- NbW2 in Fd-3m: r²SCAN theoretical density 14.63 g/cc, avg. NN distance rNN 2.796 Å, cell length a 7.478 Å, ⟨d⟩ from the W site to its 6 NNs 2.644 Å
- WMnRuAl in F-43m: RPA@PBEsol (remark: doubtful: it includes the strain energy of another functional's geometry) formation energy per atom -0.30 eV per atom